Computed values

Formula, Symmetry, Case, Theory, Remark, Result
conversion of Sn(OH)2(CH3)(OSn(OH)2(CH3)) and H2O into 2 Sn(OH)3(CH3) in water, -, "undissociated molecules at 1 mol/L in pure water, no explicit solvent", LC-ωPBE-D3(BJ)/SMD//B3LYP-D4, checked against only a few measurements, free-energy change ΔG from reactants to products at 25 °C -14.0 kJ mol⁻¹
zinc-blende GaP, F-43m, "interstitial P, charge 0, spin 1/2, about Cs symmetry, nucleus: P with 4 Ga at 2.36 to 2.39 Å, 3.12 Å from the atom with the most spin, mean of 2 alike", PBEsol on HSE06 geometries, -, net spin within the atom's Voronoi cell 0.025 electrons
an O vacancy in amorphous InGaZnO4, -, 168-atom sample no. 1, HSE06 (relaxed in HSE06), a learned potential made the glass; not checked against measurements; the highest saddle's energy is only estimated, "macroscopic migration barrier, highest saddle on the easiest long-range path minus deepest-site energy, q = +2 1.56 eV"
5-layer stack of H-MoTe2 in AbA CaC AbA CaC AbA stacking, -, "sites lettered from the bottom, anions in capitals", rev-vdW-DF2, not checked against measurements, "vertical distance between the adjacent surface atomic planes of layers 1 and 2, counted from the bottom 3.443 Å; vertical distance between the adjacent surface atomic planes of layers 2 and 3, counted from the bottom 3.446 Å; vertical distance between the adjacent surface atomic planes of layers 3 and 4, counted from the bottom 3.446 Å; vertical distance between the adjacent surface atomic planes of layers 4 and 5, counted from the bottom 3.443 Å"
yttrium- and gallium-doped Pca2_1 ZrO2 with the two dopants on 6.25% and 6.25% of the cation sites respectively and 3.12% of the O sites vacant for charge compensation, -, "stress-free, one quasi-random Zr28Y2Ga2O62 cell, single domain, axis 1 the long one and 3 along the polarization as counted from fluorite", r2SCAN, not checked against measurements; the polar phase is strongly distorted, piezoelectric strain coefficient d31 2.1 pm/V; piezoelectric strain coefficient d32 -3.8 pm/V; piezoelectric strain coefficient d15 -1.1 pm/V; piezoelectric strain coefficient d24 13.4 pm/V
gaseous GeMeI3, -, name: triiodo(methyl)germane, binary-encounter-Bethe (BEB) theory on Hartree-Fock orbitals with an ωB97M-V threshold, not checked against measurements, "σ_ion (total, electron impact, 10 eV) 0.137 Å²; σ_ion (total, electron impact, 12 eV) 1.98 Å²; σ_ion (total, electron impact, 15 eV) 5.82 Å²; σ_ion (total, electron impact, 20 eV) 11.2 Å²; σ_ion (total, electron impact, 30 eV) 17.4 Å²; σ_ion (total, electron impact, 50 eV) 21.0 Å²"
InAs (indium arsenide), -, "Al dopant on an In site, neutral, 1e20 defects/cm³", HSE06 (partly with r²SCAN force constants) + T-matrix and Boltzmann transport, the same calculation in r2SCAN missed its lab check, average phonon-defect scattering rate at 0.5 THz 0.041 ns⁻¹; average phonon-defect scattering rate at 1 THz 0.96 ns⁻¹; average phonon-defect scattering rate at 1.5 THz 10 ns⁻¹; average phonon-defect scattering rate at 2 THz 50 ns⁻¹
amorphous oxide of In and Zn in the atomic ratio 1:1, -, "Zn atom (bonded to 4 O at 1.91 to 2.03 Å), defect-free, quenched sample 2", LAK on r²SCAN geometries, such values missed their lab check; a learned potential made the glass, C_Q (e²qQ/h) of ⁶⁷Zn -13.5 MHz
the aqueous cleavage of the Ge-H bond of Ge(GeH3)2F-H (a cluster model of germanium) by HF2⁻, -, "3 further explicit waters, etchant at 1 mol/L, associative path", ωB97M-V/SMD//B3LYP-D4, this method missed its lab check, "ΔGRC relative to isolated reactants (T = 25 °C) 25.3 kJ mol⁻¹; free energy of the adduct intermediate relative to the isolated reactants at 25 °C 20.1 kJ mol⁻¹; free energy of the Ge–H cleavage/H-transfer transition state TS2 at 25 °C relative to the reactants at infinite separation 118.2 kJ mol⁻¹; relative Gibbs energy of the post-reaction complex (25 °C, separated reactants as zero) -6.6 kJ mol⁻¹"
reaction Rh(cod)(Cp)* → Rh(cyclo[CH2CH2CHCHCH2CHCHCH])(Cp)* + H* on Rh(211), -, "cod: 1,5-cyclooctadiene", harmonic transition-state theory on r²SCAN+rVV10//rev-vdW-DF2, the same calculation in rev-vdW-DF2 missed its lab check on barriers; the slab's lower magnetic state isn't used, "log10 k_fwd (s⁻¹) at 200 °C 9.6; log10 k_fwd (s⁻¹) at 300 °C 10.2; log10 k_fwd (s⁻¹) at 400 °C 10.6; log10 of the site-normalized backward rate constant in s⁻¹ at unit coverages, 300 °C -2.4; log10 of the reactive sticking probability at 300 °C 0.0"
amorphous oxide of Ga and Zn in the atomic ratio 1:5, -, "O atom (bonded to 4 Zn; 2.91 Å from the defect) at an O vacancy holding one H (charge +1; as H on metal; the missing O was bonded to 4 Zn; nearest metals Zn at 1.8 Å, Zn at 1.9 Å, Zn at 1.9 Å, Zn at 2.7 Å and Ga at 3.8 Å)", r2SCAN, such values missed their lab check; a learned potential made the glass, ¹⁷O quadrupolar coupling constant C_Q -1.98 MHz; η (EFG) 0.82
oxygen vacancy near the a-HfO2/a-InGa3Zn2O8 interface, -, "0.9 Å into the amorphous HfO2 from interface 2, total charge +2, reaction: H in the O vacancy + H on a nearby anion → the vacancy + H2", r2SCAN, one path at one site in one model; only H's modes are counted; not checked against measurements, "ZPE correction to Ea,fwd with ordinary hydrogen (protium) -0.131 eV; zero-point energy correction to the forward activation energy, with deuterium -0.093 eV; zero-point vibrational energy correction to the reverse activation barrier, ordinary hydrogen (¹H) -0.030 eV; zero-point contribution to the barrier of the back reaction with deuterium -0.021 eV; zero-point energy contribution to ΔE of reaction, with hydrogen -0.101 eV; ΔZPE of reaction for D -0.071 eV"
an extra Ru atom in amorphous Al2SiO5, -, mean over cells' lowest sites, HSE06 on r²SCAN geometries, not checked against measurements; a learned potential made the glass, trap level Et − Ev (3+/2+) 1.39 eV; trap level Et − Ev (2+/+) 2.62 eV; trap level Et − Ev (+/0) 3.24 eV; trap level Et − Ev (0/−) 4.39 eV
silver ad-atom on a single freestanding sheet of 2H-phase MoSe2, -, -, r²SCAN+rVV10, such values missed their lab check, trap level Et − Ev (+/0) 0.71 eV; trap depth Ec − Et (+/0) 0.86 eV; ε(+1/0) − E_vac -4.87 eV; trap level Et − Ev (0/−) 1.79 eV; trap depth Ec − Et (0/−) -0.22 eV; ε(0/-1) − E_vac -3.79 eV
the reaction Ta(NH2)Cp(CO)* → TaCp(NH)(CO)* + H* on N-terminated ε-TaN(10-11), -, -, harmonic transition-state theory on r²SCAN+rVV10//rev-vdW-DF2, the same calculation in rev-vdW-DF2 missed its lab check on barriers, "log10 k_fwd (s⁻¹) at 200 °C 2.9; log10 k_fwd (s⁻¹) at 300 °C 4.7; log10 k_fwd (s⁻¹) at 400 °C 6.0; log10 of the site-normalized backward rate constant in s⁻¹ at unit coverages, 300 °C -2.9"
isolated neutral V–In atom pair, -, "lowest electronic state found, relative to the separate atoms", scalar-relativistic CCSD(T), "not checked against measurements; less sure, as one determinant describes the pair poorly", interatomic potential at 1.6 Å 13.86 eV
m-HfO2, -, "interstitial Ta, charge -2, spin 1/2, about C1 symmetry, nucleus: Ta with 5 O at 2.12 to 2.22 Å and 3 Hf at 2.56 to 2.84 Å, part of the defect and with the most spin", HSE06, "transition-metal guests' couplings missed their lab check; this charge is never the stable one; much of the isotropic part may be the PAW potential's error; the PAW potential made test molecules' isotropic parts too large; the orbital term is left out, and may be large; the isotropic part lacks core polarization; in a test radical the isotropic part was over 25% off the all-electron value", isotropic hyperfine interaction parameter for tantalum-181 162 MHz
a-Ga2O3, -, "O atom (bonded to 3 Ga at 1.87 to 1.95 Å), defect-free, quenched sample 4", HSE06 on r²SCAN geometries, such values missed their lab check; a learned potential made the glass, ¹⁷O quadrupolar coupling constant C_Q 6.12 MHz
"Si(100)-(2×1), with one H on each dimer atom", -, "Zr atom (bonded to 4 Cl and H) of intact adsorbed ZrCl4, coverage 0.85 per nm²", PBEsol ΔSCF on r²SCAN+rVV10 geometries, "its lab check passed, but had no case like this; its calibration, in a metal, may not carry over; less sure, as electrons probably drifted into a level that the hole pulls down; less sure for a transition metal in a compound", binding energy Eb of the zirconium 3d5/2 level with respect to the vacuum level of the surface without adsorbates (calibrated to one measured line) 187.02 eV
NiSi (nickel silicide), "Pnma, no. 62", Ni vacancy defect, RPBE + transition-state theory with r²SCAN vibrations, the same calculation in r2SCAN missed its lab check on diffusion in compounds; a lower path may exist, "lg D of the migrating defect in the [100] direction (a axis), D in cm² s⁻¹, 300 °C -19.8"
reaction cyclo[CH(Si)CHCHCHCH]* → (Cp)* + Si* on Ni-terminated δ-Ni2Si(100) (axes b < a < c), -, -, rev-vdW-DF2, this method missed its lab check, reaction barrier measured from the adsorbed reactant 0.67 eV
fcc Ir(111) leads across roughly 10 Å of liquid-quenched W2N, -, "the lowest in energy of 3 small samples, listed from the bottom up, close-packed rows parallel, the two leads aligned", PBEsol + Landauer transport, the same calculation in r2SCAN missed its lab check on sharp joins of pure metals; a learned potential made the glass, Sharvin-corrected specific resistance 3.14 fΩ m²; 1 − T̄ (T̄ = mean electron transmission probability) 85.8 %; Landauer conductance per unit cross-sectional area 0.2730 ×10¹⁵ S/m²
the aqueous equilibrium [Ni(C3H4N2)(H2O)5]²⁺ + C3H4N2 ⇌ [Ni(C3H4N2)2(H2O)4]²⁺ + H2O, -, "ligand, in any protonation state: imidazole", ωB97M-V/SMD//B3LYP-D4 with 12 explicit outer waters, this method missed its lab check; the method's mean absolute error on like measurements is 1.8 log units, log10 of the stability constant at 25 °C 4.5; standard Gibbs free energy change for the reaction at 25 °C -26.0 kJ mol⁻¹
product complex that precedes separation into CH3OH and Si(OH)(OSiH3)3 in the vapor-phase H2O + Si(OCH3)(OSiH3)3 reaction, -, singlet; second reactant: a molecular model of a methoxy group; surface modeled: silica, ωB97X-D3(BJ), -, H–O distance (bond broken in the reaction) 2.09 Å; bond order (Mayer) of the H–O bond broken on going from reactants to products 0.00; Si–O distance (bond broken in the reaction) 2.97 Å; bond order (Mayer) of the Si–O bond broken on going from reactants to products 0.04; d(H–O) for the bond formed by the reaction 0.97 Å; Mayer bond order for the hydrogen–oxygen bond established in the course of the reaction 0.95
Al6Re, Cmcm, "Al vacancy, the 8g Al site", r²SCAN + dilute-defect thermodynamics, not checked against measurements, "low-T effective defect formation energy, E_f^eff, for the on-stoichiometry crystal 2.27 eV"
"Pt (111), bare", -, "reaction HfCl4 → HfCl3* + Cl* at a full inhibitor layer of acetylacetone (enol) (bound by Hacac → C5H7O2* + ½ H2; 2.4 per nm²), 1.67 nm² cell", r²SCAN+rVV10, not checked against measurements, "ETS − E(separated reactants) -0.28 eV; Ea from the adsorbed state 0.92 eV; change in transition-state energy on inhibition, inhibited minus uninhibited, most favourable site on each surface 1.41 eV; reaction energy from the separated reactants to the adsorbed products -0.61 eV"
the gas-phase dissociative electron attachment e⁻ + OsO2F → OsOF⁻ + O, -, -, B2GP-PLYP-D3(BJ)//ωB97X-D3(BJ), not checked against measurements, 0 K thermochemical threshold energy 3.52 eV
a-In2O3, -, "O atom (neighbours In at 2.13 Å (which has 6 O), In at 2.15 Å (5 O), In at 2.18 Å (6 O), In at 2.43 Å (5 O); 3.04 Å from the defect) at an O vacancy (charge +2; the missing O was bonded to 3 In; nearest metals In at 2.1 Å, In at 2.5 Å, In at 3.3 Å, In at 3.4 Å and In at 3.5 Å)", r²SCAN with half a core hole, such values missed their lab check; a learned potential made the glass; includes a lasting rearrangement of the glass, O K-edge absorption onset shift relative to the same atom without the defect -0.71 eV; defect-induced shift of the same atom's O K-edge absorption centroid -0.11 eV
gas-phase dissociative ionization e⁻ + AlEtCl → AlEt⁺ + Cl + 2 e⁻, -, -, PBE0-D3(BJ)//ωB97X-D3(BJ), not checked against measurements, 0 K thermochemical threshold energy 11.12 eV
amorphous SiO2 with 4.1 OH/nm², -, "inhibitor layer of tris(dimethylamino)(methyl)silane (bound by SiMe(NMe2)3 + H* → SiC5H15N2* + C2H7N), 1.45 nm² cell", rev-vdW-DF2//r²SCAN+rVV10, r2SCAN+rVV10 missed its lab check on layers' densities and losses; one patch of a glass that a learned potential made; the slab has a lower form, stepwise reaction energy per added molecule for a coverage increase from 0 to 0.7 molecules/nm² -1.37 eV; stepwise reaction energy per added molecule for a coverage increase from 0.7 to 1.4 molecules/nm² -1.10 eV; stepwise reaction energy per added molecule for a coverage increase from 1.4 to 2.1 molecules/nm² -0.50 eV
the (411) twin boundary in C11b WSi2, -, -, r2SCAN, not checked against measurements, EGB 2.009 J m-2; Vxs/A 0.22 Å
amorphous In-Ga oxide (In:Ga = 3:1), -, "O atom (bonded to 4 In at 2.07 to 2.21 Å), defect-free, quenched sample 1", r2SCAN, such values missed their lab check; a learned potential made the glass, ¹⁷O quadrupolar coupling constant C_Q 1.98 MHz; η (EFG) 0.54